DFT results

RbKBr2F2 (Cmcm), (100) biaxial strain, ε = +3% | r2SCAN meta-GGA | ε(0): 11.6
Ga5PAs4 (R3m) | DFT (PBEsol) (remark: doubtful) | ε(0): 15.2
Ca2MgSe3 (Cc) | DFT (PBEsol) | ε(0): 6.8
Ba2CaZn3O3S3 (R3), -1.5% biaxial strain in the (0001) plane | r2SCAN meta-GGA | ε(0): 11.1
YScS4 (P-1) | r2SCAN meta-GGA | ε(0): 12.9
LiAgGa2S4 (I-42m) | r2SCAN meta-GGA | ε(0): 8.2
In3Ga2Al2P7 (R3m) | DFT (PBEsol) (remark: doubtful) | ε(0): 12.7
Th2N2Se (P-3m1) | DFT (PBEsol) | ε(0): 21.4
AsTeF (P63mc) | DFT (PBEsol) (remark: doubtful: two programs disagree under PBEsol) | ε(0): 135.6
CsRb2KS2 (P-4m2) | DFT (PBEsol) | ε(0): 6.6
Mg4TaNbN6 (Cm), (100) biaxial strain, ε = +0.8% | r2SCAN meta-GGA | ε(0): 9.9
Ba2ZnTeO6 (Fm-3m) | r2SCAN meta-GGA | ε(0): 18.3